When Zr6PtBi2 [P-62m] is calculated with SevenNet-l3i5 (machine-learned potential), the G_Hill is 23.51 GPa, the VRH Young's modulus is 65.68 GPa, the second-order elastic constant C11 is 143.3 GPa, the second-order elastic constant C12 is 105.7 GPa, the second-order elastic constant C13 is 91.84 GPa and the second-order elastic constant C33 is 111.2 GPa.